r2SCAN meta-GGA predicts that BiGaCo2Nb2 in I-42d, #122 has a rms displacement at 298 K (Nb, c) of 0.060 Å, a rms displacement at 298 K (Nb, perpendicular to c) of 0.061 Å, a rms displacement at 298 K (Co, c) of 0.063 Å, a rms displacement at 298 K (Co, perpendicular to c) of 0.062 Å, a rms displacement at 298 K (Ga, c) of 0.066 Å and a rms displacement at 298 K (Ga, perpendicular to c) of 0.071 Å.
r2SCAN meta-GGA gives Al2Cu2SeS3 in C2, #5 (at 600 kelvin) a lattice thermal conductivity within one 100 nm grain (a) of 1.6 W/(m K), a lattice thermal conductivity within one 100 nm grain (b) of 1.4 W/(m K) and a lattice thermal conductivity within one 100 nm grain (c) of 1.5 W/(m K).
r2SCAN + SOC predicts that p-type conduction in ScBi3S6 in R-3, #148 (remark: The undoped crystal's own electrons and holes change the coefficient by 10 μV/K or more up to 10¹⁸ per cm³ at 900 K, and the second set's often at heavier doping and lower temperature too. Those values hang on the gap, and on giving electrons and holes the same relaxation time. r2SCAN usually makes a gap too narrow. HSE06 gives these bands a gap of 1.78 eV) has a Seebeck coefficient at 300 K (doping 1e+18 per cm³) of 683 μV/K, a Seebeck coefficient at 300 K (doping 1e+19 per cm³) of 485 μV/K, a Seebeck coefficient at 300 K (doping 1e+20 per cm³) of 288 μV/K and a Seebeck coefficient at 300 K (doping 1e+21 per cm³) of 97 μV/K.
r2SCAN meta-GGA gives GaBiO3 in R3c, #161 a calculated least direct gap with spin-orbit coupling of 3.37 eV.